Computed values

formula  space group  case  functional  remark  result
low-density a-InGaZnO<sub>4</sub> model with ρ = 5.53 g·cm⁻³  -  O atom (bonded to 2 In and 1 Zn; 3.15 Å from the defect) at an O vacancy (charge +2; the missing O was bonded to 3 In and 1 Ga; nearest metals In at 1.7 Å, Ga at 2.5 Å, In at 2.5 Å, In at 2.6 Å and Zn at 3.0 Å)  DFT-r2SCAN  such values missed their lab check; a learned potential made the glass; includes a lasting rearrangement of the glass  ¹⁷O QCC (C_Q) 3.69 MHz; asymmetry parameter η of the electric field gradient tensor 0.37
α-cristobalite SiO<sub>2</sub>(101) terminated by 4.9 non-geminal single silanol groups per nm²  -  reaction O-TaCl4* + BH3 → O-TaHCl3* + BH2Cl (ligand swap with a co-reactant; following O-H* + TaCl5 → O-TaCl4* + HCl; the grafted Ta is bonded to one O and one OH of the surface), 1.63 nm² cell  transition-state theory on r2SCAN+rVV10  not checked against measurements; the products lie above the transition state; the saddle may be that of another motion  base-10 logarithm of the per-site rate (s⁻¹, per free site) of barrier crossing from the gas at 1 Torr and 100 °C -0.3; base-10 logarithm of the per-site rate (s⁻¹, per free site) of barrier crossing from the gas at 1 Torr and 200 °C 0.7; base-10 logarithm of the per-site rate (s⁻¹, per free site) of barrier crossing from the gas at 1 Torr and 300 °C 1.4; base-10 logarithm of the per-site rate (s⁻¹, per free site) of barrier crossing from the gas at 1 Torr and 400 °C 1.8; log10 of the rate constant in s⁻¹ from the adsorbed state at 100 °C 0.2; log10 of the rate constant in s⁻¹ from the adsorbed state at 200 °C 3.4
product complex in the RuCl(CO)3 + SiH3Cl abstraction channel of the gas-phase RuCl2(CO)3 + SiH3 reaction  -  total electron spin 1/2  r2SCAN-D4//ωB97X-D3(BJ)  not checked against measurements  298 K enthalpy referenced to the isolated reactants -169.1 kJ mol⁻¹
W  Im-3m  Ti<sub>W</sub> center  r2SCAN + defect scattering theory  spin-orbit coupling would change it  specific residual resistivity (dilute limit) 1.27 μΩ cm per at.%
reaction CO* → C* + O* on Si-terminated tetragonal WSi2(112)  -  -  r2SCAN+rVV10//rev-vdW-DF2  the same calculation in rev-vdW-DF2 missed its lab check; the surface itself rearranges  activation barrier relative to the adsorbed reactant 0.74 eV; E<sub>TS</sub> relative to the gas-phase reactant -0.08 eV
Tl-doped InAs (F-43m, 6.25% of In sites substituted, 1.1×10²¹ cm⁻³)  -  periodic array of neutral dopants, at the undoped r2SCAN+rVV10 lattice, no spin-orbit coupling  HSE06 on r2SCAN geometries  not checked against measurements  ΔE<sub>V</sub> on doping (host-core aligned) 0.030 eV; Bloch character retained by the valence band edge 99 %; fraction of the valence band edge state on thallium 1.9 %; ΔE<sub>C</sub> on doping (host-core aligned) -0.070 eV; remaining spectral weight at the bottom of the conduction band 99 %; Tl contribution to the conduction band minimum 4.3 %
gas-phase dissociation WOCl4(NHMe2) → WOCl4 + HNMe2  -  -  B2GP-PLYP-D3(BJ)//ωB97X-D3(BJ)  not checked against measurements  energy required to break the bond at T = 0 K 1.18 eV
surface reaction IrF<sub>2</sub>(ads) + H(ads) → IrF(ads) + HF(ads) on Al/Ir-terminated IrAl(110)  -  -  rev-vdW-DF2  this method missed its lab check; the surface itself rearranges; a lower path, on which other bonds change too, may exist; only an estimate, as no saddle converged; further bonds break past the saddle  activation barrier from reactants adsorbed at infinite separation 1.36 eV